Computed values

Formula  Symmetry  Case  Theory  Remark  Result
ordered ScIn0.5Ga0.5S3  Cm  +2% biaxial strain parallel to (001), zero out-of-plane strain  r²SCAN+rVV10  -  hole eff. mass (directional harmonic avg.) 0.748 m₀
AlSe  -  sheet, uniaxially strained by +1.5% along a shortest lattice vector  WC  -  hole eff. mass (directional harmonic avg.) 0.731 m₀
ordered Ga0.75Al0.25P  Amm2  (001) plane strained biaxially by -2%  PBEsol+D3  -  hole eff. mass (directional harmonic avg.) 0.228 m₀
YScAlN3  Pm  -  r2SCAN  -  hole eff. mass (directional harmonic avg.) 0.659 m₀
LiCl  P63mc  -  LDA  -  hole eff. mass (directional harmonic avg.) 1.263 m₀
Ge5Si9  C2  +1.6% biaxial strain parallel to (001), zero out-of-plane strain  GFN1-xTB (tight binding)  -  hole eff. mass (directional harmonic avg.) 0.254 m₀; strain energy E_s 6.373 meV per atom; average in-plane normal stress (+ tensile, − compressive) 2.668 GPa
NaScHf2O6  I-42m  at 8 GPa  optB86b-vdW  -  hole eff. mass (directional harmonic avg.) 1.221 m₀
HgSO4  F-43m  pressurized to 2 GPa  PBE+SOC  doubtful  hole eff. mass (directional harmonic avg.) 7.180 m₀
AsCl3  R-3  pressurized to 1 GPa  rev-vdW-DF2  -  hole eff. mass (directional harmonic avg.) 2.764 m₀
PbCdTe2  P3m1  at 0.5 GPa  LDA  -  hole eff. mass (directional harmonic avg.) 0.395 m₀
LaLuSi2O7  C2  sheared by +4.5% between the [100] and [010] axes  r2SCAN  doubtful  hole eff. mass (directional harmonic avg.) 1.978 m₀
GeO2  Pnma  -  GLLB-SC  doubtful  hole eff. mass (directional harmonic avg.) 2.449 m₀